Calculated properties

MACE-MPA-0 (machine-learned potential) gives TaSiC2 (Pm) (-1% biaxial strain in the (001) plane) an atomic volume of 12.1 Å³/atom.
DFT-PBEsol gives elpasolite cesium sodium yttrium chloride (cell parameters taken from Cs2NaLaCl6) (remark: doubtful) a hole conductivity effective mass (directional harmonic mean) of 1.961 m_e.